Calculated properties

Q: What does LAK ΔSCF on r2SCAN geometries give for an Al atom (bonded to 1 N at 2.07 Å and 5 Ti at 2.65 to 3.00 Å; bonded to the added N; in the electrode's outer plane) at interstitial N (0.3 Å outside the electrode's outer plane) in a stack of a-HfO2 between two Ti3AlC(001) contacts (remark: atoms' shifts narrowly missed their lab check; one small model of the interface; the stack's own moments are left out)?
A: The Fermi-level-referenced Al 2p binding energy (calibrated with one measured line) is 72.22 eV.